Crystal	Case	Theory	Remark	Shortest bond from adsorbate H to surface W [Å]
SiH3(NiPr2) adsorbed on W(110)-(2×1)-O with 0.5 ML O in threefold hollows	intact molecule, surface coverage 0.88 nm^-2	vdW-DF2	at best metastable, as a reacted form is lower in r2SCAN+rVV10	2.05
monatomic hydrogen adsorbed on the Si-terminated (112) facet of tetragonal-phase WSi2 after adsorption of 4.8 chlorine atoms per square nanometer	in-plane cell area 1.24 nm²	rev-vdW-DF2	-	1.74